* post-reaction complex of the ligand exchange Zn(CH3)2 + AlH3 → ZnH(CH3) + AlH2(CH3) in the gas phase, singlet state: ωB97X-D3(BJ) entropy minus the summed entropies of the isolated reactants, all at 1 bar and 298 K -122.8 J/(mol K), length of the additional Zn-Al bond between the two reactants 2.53 Å, MBO of the extra Zn–Al bond between the two reactants 0.32, length of the additional Zn-H bond between the two reactants 1.75 Å, MBO of the extra Zn–H bond between the two reactants 0.48, total Hirshfeld charge of the reactant 1 fragment 0.06 e
* post-reaction complex in the gas-phase reaction of CH3CH2SH with SiF(OSiH3)3 to give HF and Si(OSiH3)3(SCH2CH3), singlet; second reactant: a molecular model of a fluoride; surface modeled: silica: ωB97X-D3(BJ) entropy minus the summed entropies of the isolated reactants, all at 1 bar and 298 K -177.3 J/(mol K), total Hirshfeld charge of the reactant 1 fragment 0.18 e
* prereaction complex for gas-phase formation of MoO2(HCOO)Cl and HCl from MoO2Cl2 and HCOOH by protonolysis, singlet state: ωB97X-D3(BJ) entropy minus the summed entropies of the isolated reactants, all at 1 bar and 298 K -161.7 J/(mol K), total Hirshfeld charge of the reactant 1 fragment -0.14 e
* product complex of the gas-phase ligand exchange Rh(acac)(cod) + Si2H6 → RhH(cod) + CH3C(O)CHC(CH3)OSiH2SiH3, singlet; acac: acetylacetonate, cod: 1,5-cyclooctadiene: ωB97X-D3(BJ) entropy minus the summed entropies of the isolated reactants, all at 1 bar and 298 K -158.6 J/(mol K), length of the shorter additional bond between the reactants (Rh-Si) 2.25 Å, Rh-Si Mayer bond index for the shorter of the additional bonds between the reactant fragments 0.88, r(Rh-Si) for the longer additional inter-reactant bond 2.33 Å, bond order (Mayer) of the longer extra rhodium–silicon bond joining the two reactants 0.82, total Hirshfeld charge of the reactant 1 fragment 0.16 e
* the reactant complex of the gas-phase addition MoO2Br2 + HCHO → Mo(HCOO)(OH)Br2, singlet: ωB97X-D3(BJ) entropy minus the summed entropies of the isolated reactants, all at 1 bar and 298 K -145.8 J/(mol K), length of the additional Mo-O bond between the two reactants 2.56 Å, MBO of the extra Mo–O bond between the two reactants 0.20, total Hirshfeld charge of the reactant 1 fragment -0.13 e
* an intermediate of the gas-phase ligand exchange HfF4 + AlH3 → HfHF3 + AlH2F, singlet, with both the old and the new bonds: ωB97X-D3(BJ) entropy minus the summed entropies of the isolated reactants, all at 1 bar and 298 K -127.6 J/(mol K), length of the additional Hf-Al bond between the two reactants 3.03 Å, MBO of the extra Hf–Al bond between the two reactants 0.18, total Hirshfeld charge of the reactant 1 fragment 0.00 e
* the reactant complex of the gas-phase insertion TaF5 + SiCl2 → Ta(SiCl2F)F4, singlet: ωB97X-D3(BJ) entropy minus the summed entropies of the isolated reactants, all at 1 bar and 298 K -158.6 J/(mol K), length of the additional Ta-Cl bond between the two reactants 2.47 Å, MBO of the extra Ta–Cl bond between the two reactants 0.66, total Hirshfeld charge of the reactant 1 fragment -0.05 e
* post-reaction complex of the ligand exchange RhCl(PF3)2 + Al(CH3)3 → Rh(CH3)(PF3)2 + Al(CH3)2Cl in the gas phase, singlet state: ωB97X-D3(BJ) entropy minus the summed entropies of the isolated reactants, all at 1 bar and 298 K -197.8 J/(mol K), length of the additional Rh-Al bond between the two reactants 2.33 Å, MBO of the extra Rh–Al bond between the two reactants 0.68, length of the additional Rh-C bond between the two reactants 2.22 Å, MBO of the extra Rh–C bond between the two reactants 0.59, total Hirshfeld charge of the reactant 1 fragment -0.01 e